Calculated properties

[binary-encounter-Bethe (BEB) theory on G0W0 levels//ωB97X-D3(BJ)] gaseous HfOCl2, name: dichlorooxohafnium (remark: not checked against measurements): Maxwellian electron-impact ionization rate coefficient at Te = 2 eV = 2.2e-16 m³/s, Maxwellian electron-impact ionization rate coefficient at Te = 3 eV = 2.2e-15 m³/s, Maxwellian electron-impact ionization rate coefficient at Te = 5 eV = 1.6e-14 m³/s, Maxwellian electron-impact ionization rate coefficient at Te = 10 eV = 8.8e-14 m³/s